Simulation summary

Formula, Symmetry, Case, Functional, Remark, Result
monoclinic strontium metaniobate, -, "Nb_Sr, at the allowed chemical potentials that minimize its formation energy", r2SCAN with HSE06 band edges, further charges may be stable, "defect formation energy ΔHD,q (q = +3, EF = EV) -8.86 eV; defect formation energy ΔHD,q (q = +1, EF = EV) -1.45 eV"
Fe5Ga2Si, I4/mmm, -, r2SCAN + spin-orbit coupling, -, mL(Si) with spins along the c direction -0.003 μB; mL(Si) with spins along the a direction -0.003 μB